DFT results

formula; symmetry; method; result
tetragonal Ag1 Hf3 Mo2; No. 123; DFT-r2SCAN; "average Bader volume per Hf atom 15.4 Å³; average Bader volume per Mo atom 21.7 Å³; average Bader volume per Ag atom 22.9 Å³"
monoclinic Ni1 Pd1 Se4; No. 10; r2SCAN+rVV10; "average Bader volume per Ni atom 10.6 Å³; average Bader volume per Pd atom 15.7 Å³; average Bader volume per Se atom 21.9 Å³"
monoclinic As1 In1 K1; No. 12; r2SCAN+rVV10; "average Bader volume per K atom 23.1 Å³; average Bader volume per In atom 27.0 Å³; average Bader volume per As atom 40.1 Å³"
monoclinic Ba3 Sb4 Zn2; No. 12; r2SCAN+rVV10; "average Bader volume per Ba atom 29.0 Å³; average Bader volume per Zn atom 18.9 Å³; average Bader volume per Sb atom 43.2 Å³"
rhombohedral Rb3 S8 Ti1 U3; No. 166; r2SCAN+rVV10; "average Bader volume per Rb atom 27.9 Å³; average Bader volume per U atom 20.5 Å³; average Bader volume per Ti atom 11.1 Å³; average Bader volume per S atom 31.6 Å³"
PbInSeI; R3m; r2SCAN+rVV10; "average Bader volume per Pb atom 26.6 Å³; average Bader volume per In atom 31.8 Å³; average Bader volume per Se atom 33.5 Å³; average Bader volume per I atom 45.0 Å³"
monoclinic La2 Ni1 Pt1; No. 11; DFT-r2SCAN; "average Bader volume per La atom 22.9 Å³; average Bader volume per Ni atom 21.7 Å³; average Bader volume per Pt atom 28.9 Å³"
Cs₂NaCeF₆ elpasolite; -; r2SCAN+U; "average Bader volume per Cs atom 34.1 Å³; average Bader volume per Na atom 8.1 Å³; average Bader volume per Ce atom 17.5 Å³; average Bader volume per F atom 16.9 Å³"
orthorhombic Ga1 Ru6 Ta5; No. 71; DFT-r2SCAN; "average Bader volume per Ta atom 13.3 Å³; average Bader volume per Ru atom 17.6 Å³; average Bader volume per Ga atom 11.8 Å³"
cubic La2 O7 Pd2; No. 227; DFT-r2SCAN; "average Bader volume per La atom 17.4 Å³; average Bader volume per Pd atom 11.7 Å³; average Bader volume per O atom 12.4 Å³"
orthorhombic ordered Ga₀.₅Al₀.₅N; No. 26; DFT-r2SCAN; "average Bader volume per Ga atom 9.1 Å³; average Bader volume per Al atom 3.8 Å³; average Bader volume per N atom 15.3 Å³"
orthorhombic Al1 F6 Tl1 Zn1; No. 74; DFT-r2SCAN; "average Bader volume per Tl atom 32.3 Å³; average Bader volume per Zn atom 8.4 Å³; average Bader volume per Al atom 3.0 Å³; average Bader volume per F atom 13.7 Å³"
tetragonal Pd12 Sb1 Y3; No. 123; DFT-r2SCAN; "average Bader volume per Y atom 13.2 Å³; average Bader volume per Pd atom 17.9 Å³; average Bader volume per Sb atom 17.0 Å³"
monoclinic Nb1 O4 Ti1; No. 14; r2SCAN+U; "average Bader volume per Ti atom 8.2 Å³; average Bader volume per Nb atom 8.9 Å³; average Bader volume per O atom 12.8 Å³"
CaEu3V4O12; Pm; r2SCAN+U; "average Bader volume per Ca atom 11.5 Å³; average Bader volume per Eu atom 15.2 Å³; average Bader volume per V atom 7.0 Å³; average Bader volume per O atom 11.7 Å³"
monoclinic K4 Sn9; No. 14; DFT-r2SCAN; "average Bader volume per K atom 25.8 Å³; average Bader volume per Sn atom 44.1 Å³"
orthorhombic Ni2 Sn3 Y2; No. 63; DFT-r2SCAN; "average Bader volume per Y atom 16.5 Å³; average Bader volume per Ni atom 15.9 Å³; average Bader volume per Sn atom 27.8 Å³"
triclinic C₇H₈N₂O₂; No. 2; r2SCAN+rVV10; "average Bader volume per C atom 9.7 Å³; average Bader volume per H atom 6.0 Å³; average Bader volume per O atom 15.8 Å³; average Bader volume per N atom 12.4 Å³"
monoclinic Br2 Cs8 O3; No. 12; r2SCAN+rVV10; "average Bader volume per Cs atom 39.9 Å³; average Bader volume per O atom 19.7 Å³; average Bader volume per Br atom 48.2 Å³"
tetragonal Ba1 Ge1 La1; No. 129; DFT-r2SCAN; "average Bader volume per Ba atom 33.4 Å³; average Bader volume per La atom 28.4 Å³; average Bader volume per Ge atom 44.4 Å³"
orthorhombic Nb1 Ni4; No. 74; DFT-r2SCAN; "average Bader volume per Nb atom 12.3 Å³; average Bader volume per Ni atom 11.6 Å³"
AgCu2PuCl8; P-1; r2SCAN+U+rVV10; "average Bader volume per Ag atom 19.0 Å³; average Bader volume per Cu atom 13.7 Å³; average Bader volume per Pu atom 18.0 Å³; average Bader volume per Cl atom 28.5 Å³"
monoclinic N4 Rb1 Re1 Th1; No. 11; DFT-r2SCAN; "average Bader volume per Rb atom 28.9 Å³; average Bader volume per Th atom 19.9 Å³; average Bader volume per Re atom 12.9 Å³; average Bader volume per N atom 18.9 Å³"
triclinic C₁₆H₁₃ClO₃S; No. 2; r2SCAN+rVV10; "average Bader volume per C atom 10.5 Å³; average Bader volume per H atom 6.4 Å³; average Bader volume per O atom 16.8 Å³; average Bader volume per S atom 6.9 Å³; average Bader volume per Cl atom 31.1 Å³"
monoclinic Mo1 Nb3 W1; No. 12; DFT-r2SCAN; "average Bader volume per Nb atom 15.9 Å³; average Bader volume per W atom 19.4 Å³; average Bader volume per Mo atom 17.9 Å³"
Gd2TeI2; R-3m; r2SCAN+rVV10; "average Bader volume per Gd atom 19.8 Å³; average Bader volume per Te atom 38.8 Å³; average Bader volume per I atom 47.6 Å³"
monoclinic As2 Au1 Ba2; No. 12; r2SCAN+rVV10; "average Bader volume per Ba atom 27.6 Å³; average Bader volume per Au atom 27.6 Å³; average Bader volume per As atom 32.1 Å³"
Cr2AsTe6; P-31m; r2SCAN+rVV10; "average Bader volume per Cr atom 12.2 Å³; average Bader volume per As atom 21.1 Å³; average Bader volume per Te atom 32.0 Å³"
CaAlAtO6; P-31c; DFT-r2SCAN; "average Bader volume per Ca atom 12.4 Å³; average Bader volume per Al atom 3.2 Å³; average Bader volume per At atom 11.3 Å³; average Bader volume per O atom 14.9 Å³"
monoclinic Ho2 O6 Rb3 Tb1; No. 12; DFT-r2SCAN; "average Bader volume per Rb atom 22.8 Å³; average Bader volume per Tb atom 14.3 Å³; average Bader volume per Ho atom 13.5 Å³; average Bader volume per O atom 15.7 Å³"
triclinic C₂₀H₂₄Cl₆Sn₂; No. 2; r2SCAN+rVV10; "average Bader volume per Sn atom 16.7 Å³; average Bader volume per C atom 10.0 Å³; average Bader volume per H atom 6.5 Å³; average Bader volume per Cl atom 33.1 Å³"
Ba3Mg2Au4Ga2; P-3m1; DFT-r2SCAN; "average Bader volume per Ba atom 28.3 Å³; average Bader volume per Mg atom 9.2 Å³; average Bader volume per Au atom 39.8 Å³; average Bader volume per Ga atom 23.8 Å³"